DFT results

r2SCAN+rVV10//rev-vdW-DF2 predicts that chd adsorbed on Ir(111) precovered with 1.9 (MeCp) per nm² (1.61 nm² cell, chd: 1,3-cyclohexadiene) (remark: the same calculation in rev-vdW-DF2 missed its lab check on clean surfaces; the clean surface's cell may differ in width) has a change in adsorption energy relative to the clean surface (positive = weaker binding) of 0.39 eV. r2SCAN+rVV10//rev-vdW-DF2 predicts that CH3CH(CH3)OH adsorbed on Rh(111) precovered with 1.9 (EtCp) per nm² (1.57 nm² cell) (remark: the same calculation in rev-vdW-DF2 missed its lab check on clean surfaces; the slab's lower magnetic state isn't used; the clean surface's cell may differ in width; it binds differently on the clean surface) has a change in adsorption energy relative to the clean surface (positive = weaker binding) of 0.23 eV. r2SCAN+rVV10//rev-vdW-DF2 predicts that Mo(PhEt)2 adsorbed on Mo(110) precovered with 9.1 H per nm² (1.75 nm² cell, PhEt: ethylbenzene) (remark: the same calculation in rev-vdW-DF2 missed its lab check on clean surfaces) has a change in adsorption energy relative to the clean surface (positive = weaker binding) of 0.26 eV. RPBE//rev-vdW-DF2 gives HCO on Ru(10-15) with 1.2 chd nm⁻² preadsorbed (1.69 nm² cell, chd: 1,3-cyclohexadiene) (remark: the same calculation in rev-vdW-DF2 missed its lab check on clean surfaces; the clean surface's cell may differ in width) a change in adsorption energy relative to the clean surface (positive = weaker binding) of 0.45 eV. rev-vdW-DF2 predicts that Ni(CH2CHCH2)2 adsorbed on Ni-terminated δ-Ni2Si(100) (axes b < a < c) precovered with 4.8 I per nm² (1.05 nm² cell) (remark: this method missed its lab check on clean surfaces; close to its periodic image, so may depend on the cell's size; it binds differently on the clean surface) has a change in adsorption energy relative to the clean surface (positive = weaker binding) of 1.92 eV.